Computed values

At the r²SCAN molecular dynamics level, a struck S lattice atom in MoS$_2$ (2H polytype, bonded to 3 Mo, 150-atom cell at 0 K, at r2SCAN+rVV10's lattice, kicked about 3° off the line of one of its bonds, towards that neighbour, 3° from pointing at a bonded neighbour, 47° from the c axis, on a line that passes 0.1 Å from the Mo atom 2.4 Å ahead) (remark: not checked against measurements) shows a TDE for any surviving defect of 23.7 eV and an E$_d$ (Frenkel defect, not necessarily of the primary knock-on atom) of 23.7 eV.

At the r²SCAN molecular dynamics level, a recoiling Ga atom in InGaAs2 (CuAu-ordered zinc blende structure, bonded to 4 As, 144-atom cell at 0 K, kicked about 3° off [-1-1-1], 68° from pointing at a bonded neighbour, on a line that passes 2.2 Å from the In atom 3.5 Å ahead) (remark: not checked against measurements) shows a TDE for any surviving defect of 7.24 eV and an E$_d$ (Frenkel defect, not necessarily of the primary knock-on atom) of 7.24 eV.